Calculated properties

Formula	Space group	Case	Theory	Remark	Result
TiSi	Pnma	(201) surface, outer planes as cut: Si/TiSi/Ti/Ti at depths of 0.0/0.6/1.2/1.3 Å, axes: 6.5 × 3.6 × 5.0 Å	rev-vdW-DF2	not checked against measurements	work function 4.54 eV
unsupported (111) nanosheet comprising 8 cationic layers of orthorhombic Pca21-Hf$_{0.5}$Zr$_{0.5}$O$_{2}$	-	polar axis c, Hf and Zr in alternate planes, in-plane lattice relaxed, with areas as cut, bare	one-shot HSE06 on r2SCAN+rVV10 orbitals and geometries	this method missed its lab check; the k-mesh can miss a band edge	ionisation energy (from the bulk band edge, polarization's positive face) 6.39 eV; ionisation energy (from the bulk band edge, polarization's negative face) 9.68 eV
Ru	P63/mmc	solute Mo on the (0001) surface, unreconstructed, with the A step (close-packed, with a square microfacet), on the vicinal (01-19) surface with terraces 10.5 Å wide on average, between A and B steps in turn, one Mo per 8.1 Å of step, with Mo attached to the step as an adatom	GGA-PBEsol	-	magnetic moment of Mo 0.0 μB
Si-C bond breaking by HF$_{2}$⁻ in the water-solvated SiF$_{3}$-CH$_{3}$ cluster model of a low-permittivity organosilicate	-	1 M etchant, 2 more waters treated explicitly, associative channel	DLPNO-CCSD(T)/CBS//B3LYP-D4 plus ωB97M-V/SMD solvation	this method missed its lab check; the change with temperature is unreliable	log10 of the Eyring rate per bond in s⁻¹ (80 °C, 1 mol/L of etchant) -7.5
amorphous mixed oxide of indium, gallium and zinc in the atomic proportions 4:1:1	-	In atom (bonded to 6 O at 2.09 to 2.40 Å), quenched sample no. 3, free of defects	r2SCAN with semicore states	such values missed their lab check, which had only other elements; a learned potential made the glass	quadrupole coupling C_Q of ¹¹⁵In -124 MHz
isolated F⁰–Rh⁰ atom pair	-	head-on approach along the lowest potential curve found, at the stated c.m. energy	scalar-relativistic Hartree-Fock	not checked against measurements	distance of closest approach (at 1000 eV) 0.4652 Å; distance of closest approach (at 3000 eV) 0.3037 Å
gas-phase reaction AlMe2(tBu) → AlMe2 + tBu	-	-	a collision-limit estimate on PBE0-D3(BJ)	not checked against measurements	log10 of an upper bound on the high-pressure rate constant in s⁻¹ (200 °C) -10.4; log10 of an upper bound on the high-pressure rate constant in s⁻¹ (300 °C) -5.3; log10 of an upper bound on the high-pressure rate constant in s⁻¹ (400 °C) -1.7
cristobalite-like GeSe2	I-42d	Mo on Ge's site	HSE	-	highest stable charge 1 e; lowest stable charge -2 e
reaction Al(N(CH3)2)2(CH3)* → Al(N(CH3)2)(CH3)* + N(CH3)2* on Al-terminated Al3Ti(110)	-	-	harmonic transition-state theory on RPBE//rev-vdW-DF2	-	log10 of the forward rate constant in s⁻¹ (200 °C) 4.9; log10 of the forward rate constant in s⁻¹ (300 °C) 6.4; log10 of the forward rate constant in s⁻¹ (400 °C) 7.4; log10 of the backward rate constant in s⁻¹ (300 °C, per site at unit coverages) 3.4; log10 of the reaction probability per collision from the gas (300 °C) -5.2
c-silicon	-	C interstitial, charge 0, C2v symmetry, atom: the defect's C, with 3 Si as neighbours	r²SCAN	-	single-atom (Einstein) wavenumber (stiffest axis, with all other atoms held) 863 cm-1; single-atom (Einstein) wavenumber (middle axis, with all other atoms held) 821 cm-1; single-atom (Einstein) wavenumber (softest axis, with all other atoms held) 193 cm-1
β-Si$_{3}$N$_{4}$(0001) with 6.0 × 10¹⁴ OH/cm² and 6.0 × 10¹⁴ NH/cm²	-	etch step (*N)2(*NH)Si(OH) + HF(g) → (*N)(*NH)SiF(OH) + *NH (HF breaking the Si-N back bond (to *N)), 1.50 nm² slab model	HSE06-D3(BJ)//r2SCAN+rVV10 with a CCSD(T) cluster correction	not checked against measurements; the surface is metastable, as it has a lower form	adsorption energy before reaction (negative if bound) -0.42 eV; reaction energy (from the separated reactants to the product) 0.06 eV
tantalum(V) nitride	Cmcm, No. 63	F interstitial	HSE	the guest may have taken a host atom's site	distance from the F atom to its nearest neighbour, Ta (charge +3) 2.15 Å; distance from the F atom to its nearest neighbour, Ta (charge +1) 2.15 Å
B2 ScPt	-	-	RPBE + Boltzmann transport with electron-phonon scattering	the same calculation in r2SCAN missed its lab check on Hall coefficients for a constant mean free path; the lattice has imaginary phonons at 295 K in one or more functionals; may not be converged; the phonons aren't converged	ordinary weak-field Hall coefficient at 295 K (negative if electron-like) 0.026 ×10⁻¹⁰ m³/C
cyclo[C(CH$_{2}$CH$_{3}$)CH$_{2}$CH$_{2}$CH$_{2}$CH] on Ni-terminated δ-Ni$_{2}$Si(100) (axes b < a < c)	-	-	detailed balance with unit sticking on r2SCAN+rVV10//rev-vdW-DF2	the same calculation in rev-vdW-DF2 missed its lab check on binding energies	log10 of the desorption rate constant in s⁻¹ (200 °C) -1.4; log10 of the desorption rate constant in s⁻¹ (300 °C) 2.1; log10 of the desorption rate constant in s⁻¹ (400 °C) 4.4
amorphous InGaZnO4	-	O atom (of a hydroxyl; neighbours Ga at 1.87 Å (which has 5 O), In at 2.10 Å (6 O); H at 0.995 Å; 1.0 Å from the defect) at interstitial H (charge +1; as a hydroxyl; nearest metals Ga at 2.3 Å, In at 2.6 Å, Ga at 2.6 Å, Zn at 2.7 Å and Ga at 2.9 Å), 1 eV broadening, energy scale calibrated to ZnO's measured peak	r2SCAN with a full core hole	not checked against measurements; a learned potential made the glass	peak cross-section of the O K-edge absorption (the only peak) 1.53 Mb
wz-AlN with a cation-site Gd concentration of 8.33%	-	cell and ions relaxed to zero stress, one Al$_{44}$Gd$_{4}$N$_{48}$ SQS cell, single ferroelectric domain	GGA-PBEsol	not checked against measurements	elastic constant C11 331 GPa; elastic constant C12 135 GPa; elastic constant C13 114 GPa; elastic constant C33 307 GPa; elastic constant C44 98 GPa